First-principles data

- Co3Ni5Si8 (Pm): GFN1-xTB (tight binding) volume 13 Å³ per atom
- In2AuBi (F-43m): r²SCAN volume 25 Å³ per atom
- EuS (Fm-3m): DFT-LDA mean Fermi velocity 1.574 10⁵ m/s, largest spin moment on one atom 6.683 μB
- SnC2O6 (C2), +1.5% shear strain between [001] and [010]: GGA-PBEsol mean electron mass 0.66 electron masses
- Ti6VSiC4 (P-6m2): SevenNet-l3i5 (machine-learned potential) elastic constant C44 61.85 GPa, Poisson's ratio (Hill average) 0.301, longitudinal speed of sound in a polycrystal 7.769 km/s, transverse speed of sound in a polycrystal 4.143 km/s, elastic Debye temperature 597.6 K
- Sr2Mn2Ni5F18 (P-1): PBE+U largest spin moment on one atom 4.670 μB
- Ni2In-type Cu2In: GGA-PBEsol energy of formation 0.1 eV per atom [expt.: formation enthalpy -24 kJ/mol (η)]
- ordered Sn0.5Ge0.5O2 (Pmn21), +1.5% uniaxial strain along [100], other dimensions held: rigid-ion Morse (force field) energy relative to the unstrained cell 3.186 meV/atom, uniaxial stress, positive in tension 6.284 GPa
- YSc2Al2N5 (R-3m): GGA-PBEsol hole mass (harmonic mean over directions) 0.440 m_e, shear modulus (Hill average) 134.3 GPa, Young's modulus (Hill average) 333.2 GPa, elastic constant C11 406.9 GPa, elastic constant C12 130.2 GPa
- ordered Ge0.25Si0.75 (R3m), -2% biaxial strain in the (0001) plane: GFN1-xTB (tight binding) lowest optical phonon at the zone centre (negative if imaginary) 77.63 cm⁻¹
- B32 LiIn: r²SCAN lattice constant a 6.818 Å, density 5.103 g/cm³, mean distance to the nearest neighbour 2.952 Å, shortest distance from In to another atom 2.952 Å [expt.: a = 6.786 Å (NaTl type, 300 K), density 5.158 g/cm³ (single crystal, 293 K)]
- cubic SrTiO3, +2.25% uniaxial strain along [111], other dimensions held: GGA-PBE mean distance to the nearest neighbour 2.141 Å, shortest distance from O to its first shell of neighbours 1.981 Å, longest distance from O to its first shell of neighbours 1.981 Å
- Pb6S5Se (P-6m2): r²SCAN hole mass (harmonic mean over directions) 0.299 m_e
- Al5BSb6 (P3m1): LAK volume 29 Å³ per atom
- BaCaHf2O6 (P4/mmm): GGA-PBE (remark: doubtful: it includes the strain energy of another functional's geometry) energy of formation -3.3 eV per atom
- Sc2AlBiO6 (R3), +1% biaxial strain in the (0001) plane: HSEsol theoretical band gap 3.8 eV